Calculated properties

With rSCAN, we obtain for TaTiCo2 in P4/mmm (-4.5% [001] uniaxial strain) a calculated bandgap of 0.00 eV.
Calculations on Ta5Nb4 in Fmmm with DFT-PBEsol yield a density of states within about 0.2 eV of the Fermi energy of 1.371 states/eV per atom, a VRH shear modulus G of 55.72 GPa, a Young's modulus (Voigt–Reuss–Hill average) of 152.7 GPa, a Poisson's ratio from the Hill-averaged bulk and shear moduli of 0.370, a longitudinal sound velocity vl (polycrystalline) of 4.495 km/s and a polycrystalline shear wave velocity of 2.041 km/s.
Calculations on TiZrO4 in C2/m (-1.5% uniaxial strain along [001]) with DFT-PBEsol yield an E_onset (α = 10 μm⁻¹) of 3.445 eV, a R(589 nm) of 18.03 %, a refractive index at 589 nm of 2.476, an extinction coefficient κ (λ = 589 nm) of 0.000, a refractive index at 193 nm of 2.055 and an extinction coefficient κ (λ = 193 nm) of 1.124. Experimentally, TiZrO4 (Pbcn) has a refractive index of 2.2 (film, at 500 nm).
Calculations on Hf3PtS7Se in P3m1 with rev-vdW-DF2 (remark: without LO-TO splitting) yield an ω_max(Γ) of 327 cm-1.
With r2SCAN+SOC, we obtain for TaW3S4Se4 in Imm2 a density of states within about 0.4 eV of the Fermi energy of 0.263 states/eV per atom.
With DFT-r2SCAN, we obtain for WV4 in I4/m (biaxial ε∥ = -1%, (001) plane) a cell volume per atom of 13.7 Å³/atom.
Calculations on SrPd2Si2 in P4/nmm with MACE-MPA-0 (machine-learned potential) yield a cell volume per atom of 18.8 Å³/atom.
Calculations on ordered Cd0.5Hg0.5S0.5Se0.5 in P3m1 (biaxial ε∥ = -2.4%, (0001) plane) with PBEsol+D3(BJ) (remark: without LO-TO splitting) yield an ω_max(Γ) of 285 cm-1.
Calculations on K2TeAt6 in I4/m with PET-MAD-S 1.6 (machine-learned potential) (remark: without LO-TO splitting) yield an ω_max(Γ) of 130 cm-1.
Calculations on In2SiSTe2 in P3m1 with DFT-r2SCAN yield a volumetric mass density of 5.606 g/cm³, an average nearest-neighbor distance ⟨dNN⟩ of 2.845 Å, a cell parameter a of 4.086 Å and an average distance from the Si site to its 6 nearest neighbors of 2.854 Å.
Calculations on CdRuGa in Cmcm with PET-OMat-S (machine-learned potential) yield a cell volume per atom of 17.6 Å³/atom.
Calculations on TiSSe in C2 (ordered, space group I212121) with DFT-r2SCAN yield a cell volume per atom of 27.6 Å³/atom.